Computed values

## AgBiTe2 (space group R-3m)
HSEsol results
formation energy from the elements: -0.19 eV atom⁻¹

## tetragonal ordered Cs0.5Rb0.5I (space group P4/mmm)
r2SCAN+rVV10 results
formation energy from the elements: -1.75 eV atom⁻¹

## tetragonal LiYVO4 (space group P4/nmm)
r2SCAN+U results
formation energy from the elements: -2.95 eV atom⁻¹

## Cr2TiO6 (space group P42/mnm)
r²SCAN results
formation energy from the elements: -2.52 eV atom⁻¹

## orthorhombic Gd2Ru2In (space group Immm)
r²SCAN results
formation energy from the elements: -0.38 eV atom⁻¹

## CrF2 (space group P21/c)
r2SCAN+U+rVV10 results
formation energy from the elements: -2.69 eV atom⁻¹
lab value: CrF2 (monoclinic, P21/c): formation enthalpy = -754 kJ/mol

## cubic lead bromide (PbBr2) (space group Fm-3m)
r²SCAN results
formation energy from the elements: -1.03 eV atom⁻¹
lab value: PbBr2 (PbCl2 type, Pnma): formation enthalpy = -0.957 eV/atom (298 K)

## VWC2 (space group R3m)
r²SCAN results
formation energy from the elements: -0.34 eV atom⁻¹

## hexagonal LuCoPb (space group P-62m)
r²SCAN results
formation energy from the elements: -0.20 eV atom⁻¹

## hexagonal Sc3Ni3As2P (space group P-62m)
GGA-PBE results
formation energy from the elements: -1.04 eV atom⁻¹

## tetragonal Sc2FeZn (space group P4/mmm)
r²SCAN results
formation energy from the elements: -0.18 eV atom⁻¹

## tetragonal Sr2NiRhO6 (space group I4/m)
r²SCAN results
formation energy from the elements: -1.84 eV atom⁻¹

## orthorhombic TaVO4 (space group Cmmm)
GGA-PBE results
formation energy from the elements: -2.56 eV atom⁻¹

## hexagonal YMgGa (space group P-62m)
r²SCAN results
formation energy from the elements: -0.58 eV atom⁻¹

## TaTe2 (space group C2/m)
r2SCAN+rVV10 results
formation energy from the elements: -0.41 eV atom⁻¹

## tetragonal Ca2Mn5Sn3 (space group I4/mmm)
r²SCAN results
formation energy from the elements: -0.31 eV atom⁻¹